Formula  Functional  Remark  lg(k_fwd/s⁻¹) at 200 °C  lg(k_fwd/s⁻¹) at 300 °C  lg(k_fwd/s⁻¹) at 400 °C  lg(k_rev/s⁻¹) at 300 °C, site-normalised, unit coverages
CH2C(O)CHC(CH2)O* → CH2C(O)CHC(CH)O* + H* on Ru(0001)  harmonic transition-state theory on optB88-vdW//rev-vdW-DF2  the same calculation in rev-vdW-DF2 missed its lab check on barriers  3.3  5.0  6.3  8.4
the reaction MoOBr* → MoO* + Br* on Mo(321)  harmonic transition-state theory on rev-vdW-DF2  this method missed its lab check on barriers  12.0  12.1  12.1  9.1